{"formula": "amorphous InGaZnO4 with 6.9 OH groups/nm²", "case": "Mg atom (in HMgO; bonded to O, and to 3 O of the surface) of the adsorbed product of the step O-Mg(C5H5)* + H2O → O-Mg(OH)* + CpH (earlier: MgCp2 binds at O-H and loses Cp as CpH), adsorbed at an areal density of 0.86/nm²", "xc": "HSE06 ΔSCF on r2SCAN+rVV10 geometries", "remark": "not checked against measurements; one small patch, and a learned potential made the glass; the surface is metastable, as it has a lower form; the product may have lower forms", "core-level Mg 2p3/2 binding-energy shift (relative to Mg bonded to 10 C in gaseous MgCp2) [eV]": -0.79}